DFT results

We ran r²SCAN on cleavage fracture along a (111) sheet of He_i defects in cubic silicon (space group Fd3̄m) (1.95 He atoms/nm² (1 per 4 primitive surface cells), charge-neutral supercell, cleaved between atomic layers 2.36 Å apart, He on the relaxed cleavage surface) (remark: may depend on the slab's thickness; may be a surface state) and found that its ionization energy from the highest occupied level of the He-containing surface is 4.96 eV. When the (110) cubic calcium fluoride surface (space group Fm3̄m) (fluorite-type structure, 15.4 Å slab, with a stepped cut in a cell of 3.84 × 10.87 Å) is calculated with r²SCAN (remark: may be a surface state), the ionization potential (IP) of the highest occupied state is 7.66 eV. When (101̄0) cleavage with As replacing N atoms at the fracture plane in hexagonal aluminum nitride (space group P6₃mc) (wurtzite phase, As areal density 1.62 nm⁻² (1 per 4 in-plane primitive cells), neutral supercell, cleavage plane between atomic layers separated by 1.79 Å, mixed Al/N termination on each side, As on the relaxed cleavage surface) is calculated with r²SCAN (remark: may depend on the slab's thickness; may be a surface state), the ionization energy from the highest occupied level of the As-containing surface is 5.22 eV. We ran r²SCAN on the (110) surface of PbTe (space group Fm-3m) (16.2 Å slab, relaxed in the 1×1 cell, cut between atomic planes 2.31 Å apart, with Pb and Te outermost on both sides) (remark: may be a surface state) and found that its depth of the highest filled level below the vacuum level (the lower of its 2 distinct values) is 4.57 eV and its depth of the highest filled level below the vacuum level (the higher of its 2 distinct values) is 4.95 eV. When the (112̄0) hexagonal silicon nitride surface (space group P6₃/m) (β-Si3N4-type structure, 19.0 Å slab, relaxed in the 1×1 cell, a cut that shares one atomic plane's atoms between the two sides, with N outermost on both sides) is calculated with r²SCAN (remark: may be a surface state), the ionization potential (IP) of the highest occupied state is 5.21 eV. We ran r²SCAN on the (111) surface of NaCl (space group Fm-3m) (16.2 Å slab, with a stepped cut in a cell of 7.92 × 7.92 Å at 60°) (remark: may depend on the slab's thickness; may be a surface state) and found that its depth of the highest filled level below the vacuum level (the lower of its 2 distinct values) is 6.05 eV and its depth of the highest filled level below the vacuum level (the higher of its 2 distinct values) is 7.35 eV. When the (110) cubic magnesium oxide surface (space group Fm3̄m) (slab: 16.3 Å, cut: stepped, 2D cell: 4.20 Å × 5.93 Å) is calculated with r²SCAN (remark: may be a surface state), the ionization potential (IP) of the highest occupied state is 5.42 eV. When the (101̄0) rhombohedral aluminum oxide surface (space group R3̄c) (corundum-type, slab thickness 12.4 Å, 1×1 cell, relaxed, cut across a 1.15 Å interlayer spacing, O termination on both faces) is calculated with r²SCAN (remark: may depend on the slab's thickness; may be a surface state), the ionization potential (IP) of the highest occupied state is 7.24 eV. We ran r²SCAN on the (2̄01) monoclinic gallium(III) oxide surface (space group C2/m) (β-gallia-type structure, axes b < c < a, β = 104°, 18.8 Å slab, relaxed in the 1×1 cell, a corrugated cut whose sides interlock by 0.03 Å, with Ga outermost on both sides) (remark: may be a surface state) and found that its ionization potential (IP) of the highest occupied state is 7.53 eV. We ran r²SCAN on the (011̄2) hexagonal silicon carbide surface (space group P6₃mc) (4H polytype, 16.5 Å slab, relaxed in the 1×1 cell, a cut that shares one atomic plane's atoms between the two sides, with C outermost on both sides) (remark: may depend on the slab's thickness; may be a surface state) and found that its depth of the highest filled level below the vacuum level (the lower of its 2 distinct values) is 4.74 eV and its depth of the highest filled level below the vacuum level (the higher of its 2 distinct values) is 5.53 eV.